Calculated properties

amorphous In-Zn oxide (In:Zn = 1:1), O atom (bonded to 2 In and 1 Zn; 1.58 Å from the defect) at interstitial H (charge -1; as a hydroxyl; nearest metals In at 2.5 Å, In at 2.5 Å, In at 2.7 Å, Zn at 2.8 Å and In at 2.9 Å)
functional: r²SCAN
remark: such values missed their lab check; a learned potential made the glass; it may ionize in a larger cell; metals trap two of the electrons, and in HSE06 such forms are almost never as stable as charge +1
quadrupole coupling C_Q of ¹⁷O: 3.25 MHz
field-gradient asymmetry η: 0.46